[r2SCAN meta-GGA] α-silicon nitride, Ti interstitial (Ti_i) (remark: this charge state isn't settled): distance from the Ti atom to its nearest neighbour, N (charge +3) = 2.22 Å, distance from the Ti atom to its nearest neighbour, N (charge +2) = 2.38 Å, distance from the Ti atom to its nearest neighbour, N (charge +1) = 2.42 Å, distance from the Ti atom to its nearest neighbour, N (charge 0) = 2.39 Å, distance from the Ti atom to its nearest neighbour, N (charge -3) = 2.23 Å
[r2SCAN meta-GGA] InAl7N8 (Cm), Ti replacing In (Ti_In), ordered phase of the alloy: distance from the Ti atom to its nearest neighbour, N (charge +1) = 1.93 Å, displacement of the Ti atom from the lattice site (charge +1) = 0.03 Å